First-principles data

- Li(NH3)BH4 (Pnma): r2SCAN+rVV10 electron mass (along a) 0.59 m_e, electron mass (along b) 0.85 m_e, electron mass (along c) 0.95 m_e
- HfHSeBr (R3m): r2SCAN+rVV10 electron mass (in the ab plane) 1.2 m_e, electron mass (along c) 0.47 m_e
- Sr₅OS₄ (I4, tetragonal): r2SCAN+rVV10 electron mass (in the ab plane) 0.54 m_e, electron mass (along c) 0.44 m_e
- CuDyBaTe₃ (Cmcm, orthorhombic): r2SCAN+rVV10 electron mass (along a) 0.28 m_e, electron mass (along b) 0.78 m_e, electron mass (along c) 0.80 m_e